Calculated properties

crystal; system; functional; remark; log10 of the prefactor of the reaction from the adsorbed state in s⁻¹ (250 °C); log10 of the rate constant of the reaction from the adsorbed state in s⁻¹ (250 °C)
Ru(0001) (clean surface); "reaction OctPO3H2 → C8H18O3P* + H* (by C-H scission; OctPO3H2 = octylphosphonic acid), 1.57 nm² cell, gas at 10 Pa"; transition-state theory on r2SCAN+rVV10; "this method missed its lab check on sticking probabilities; crowded by its periodic images; with estimated vibrations"; 12.2; 7.5
bare Mo(110); "reaction Hf(NMe2)4 → Hf(NMe2)3* + NMe2* (Hf(NMe2)4 = tetrakis(dimethylamido)hafnium) at a full inhibitor layer of 3-hexyne (bound by hexyne → C6H9* + ½ H2; 3.3 per nm²), 1.54 nm² cell, gas at 10 Pa"; transition-state theory on r2SCAN+rVV10; "not checked against measurements; a structure isn't fully relaxed; from a constrained structure, not a true saddle; with estimated vibrations"; 9.0; -23.3